| compound | symmetry | case | functional | result | experiment |
|---|---|---|---|---|---|
| Zn₆S₅Se | P3m1, No. 156 | neutral Zn-site vacancy (site 1 of 6), 36-atom supercell, referenced to the pure elements | PET-OMat-S (machine-learned potential) | E_form 3.75 eV | - |
| TiO₂ (titanium dioxide) | - | (001) slab, with a thickness of about 9 Å | DFT (LDA) | lattice parameter along the a axis 4.543 angstrom; avg. NN distance r_NN 1.795 angstrom; height difference Δz between the highest and lowest atoms 7.505 angstrom | - |
| AlTiN₂ | P3m1, No. 156 | - | DFT-r2SCAN | density of electronic states g(E) within roughly 0.2 eV on either side of the Fermi level 0.502 states/eV per atom; mean magnitude of the group velocity on the Fermi surface 2.083 10⁵ m/s | - |
| matlockite-type BaFI(100) surface | P4/nmm, No. 129 | 4.6-Å-thick slab | SevenNet-0+D3(BJ) (machine-learned potential) | surface energy per unit area 0.30 J/m2 | - |
| TiAl3-type InPd₃(100) surface | - | 4.1-Å-thick slab | DFT-PBEsol | avg. NN distance r_NN 2.701 angstrom; film thickness t from the outermost nuclear positions 1.985 angstrom; shortest interatomic contact 2.691 angstrom | - |
| ZrHfCN | P4/mmm, No. 123 | neutral Zr-site vacancy, 32-atom supercell, referenced to the pure elements | PET-MAD-S 1.6 (machine-learned potential) | E_form 4.62 eV | - |
| chalcopyrite copper gallium sulfide(110) surface | - | 9.4-Å-thick slab | DFT-r2SCAN | surface energy per unit area 0.55 J/m2 | - |
| hexagonal gallium nitride(101̄0) surface | - | 5.6-Å-thick slab | HSE06@PBE | calculated direct gap E_g,dir 3.061 eV | bulk GaN (2H, P63mc): band gap = 3.44 eV (direct) |